First-principles data

Pd$_5$SnAs (#123); rVV10; density of states N(E) averaged over approximately E$_F$ ± 0.2 eV: 0.504 states/eV per atom
Pd2PtSn (P4/mmm), -3% biaxial strain in the (001) plane; MS-B86bl; average volume per atom: 15.5 Å³/atom